Calculated properties

Within RPBE, Mo migration by the vacancy mechanism in MnP-type NiSi (Pnma) (path: the lowest for long-range travel along one line, on Ni's site, paired with a vacancy of Ni) (remark: a rival form or path lies close; not checked against measurements) is found to have a migration volume ΔVm = ∂Em/∂P of 9.9 Å^3, a strain derivative of the migration barrier for biaxial strain in the (001) plane (tensile positive) of 1 meV/% and a slope of the hopping barrier versus tensile strain for uniaxial loading along [100] of 26 meV/%.
a substitutional nitrogen impurity (N_O) in an amorphous oxide of In and Zn in the atomic ratio 2:1 (mean across 3 sites, defect anion's nearest neighbours 2 In and 2 Zn, Fermi level at Ec, referred to ½N2 and ½O2) was studied in HSE06 hybrid DFT (remark: a learned potential made the glass; not checked against measurements, and a related check on crystals missed), where its formation energy at charge -1 equals 4.31 eV.